Computed values

Crystal & Space group & Theory & Result \\
\hline
Ba2Zn5O7 & Pmn21 & r²SCAN & calculated least direct gap 2.05 eV \\
MgZr3N & Pm-3m & r²SCAN & energy of formation -0.80 eV/atom \\